Calculated properties

At the revTPSS level, orthorhombic Fe2IrBe [Imma, orthorhombic] shows a volume of 11.2 Å³/atom.